Within r²SCAN, Ca6S8Zr (Fm-3m) is found to have a theoretical lowest direct bandgap of 2.47 eV.
Within r²SCAN, CuZnGaSe3 (Cm) is found to have a theoretical lowest direct bandgap of 0.43 eV.
BaF6Ru (R-3m) was studied in r²SCAN, where its theoretical lowest direct bandgap equals 0.73 eV.
In2Te3 (I41md) was studied in r2SCAN+rVV10, where its theoretical lowest direct bandgap equals 1.66 eV and its theoretical band gap with SOC equals 1.28 eV. Measurements on In2Te3 (F-43m) find a smallest direct gap of 1.14 eV (298 K). Measurements on In2Te3 (α, F-43m) find a band gap of 1.2 eV (0 K).
MoO3Y (Pnma) was studied in r2SCAN+U, where its theoretical lowest direct bandgap equals 3.16 eV.
Within r²SCAN, Cd2GeAs4 (Pnma) is found to have a theoretical lowest direct bandgap of 0.62 eV.
Co2Mn3O8 (Pmn21) was studied in r2SCAN+U, where its theoretical lowest direct bandgap equals 1.57 eV.
Within r2SCAN+rVV10, CaFe2O4-type BaDy2S4 (remark: 4f levels left out) is found to have a theoretical lowest direct bandgap of 2.03 eV.
Within r²SCAN, NASICON-type AgHf2O12P3 is found to have a theoretical lowest direct bandgap of 4.37 eV and a theoretical band gap with SOC of 4.30 eV.
AgRhS4Sn (Imma) was studied in r²SCAN, where its theoretical lowest direct bandgap equals 1.32 eV and its theoretical band gap with SOC equals 0.89 eV.
Within r²SCAN, F4Rh (Fdd2) is found to have a theoretical lowest direct bandgap of 0.38 eV.
As2Ca2Mg2O (I4/mmm) was studied in r²SCAN, where its theoretical lowest direct bandgap equals 1.49 eV.
BaFNSr (R3m) was studied in r²SCAN, where its theoretical lowest direct bandgap equals 2.30 eV.
MgO8V3 (Cm) was studied in r2SCAN+U, where its theoretical lowest direct bandgap equals 0.80 eV.
Within r²SCAN, wurtzite-derived MoN4Zn3 is found to have a theoretical lowest direct bandgap of 2.72 eV.
Within r²SCAN, BaLa2O7W (P21/c) is found to have a theoretical lowest direct bandgap of 3.45 eV and a theoretical band gap with SOC of 3.39 eV.